Computed values

According to LAK, In2S2Te (I4_1md) has a computed minimum direct band gap of 2.284 eV.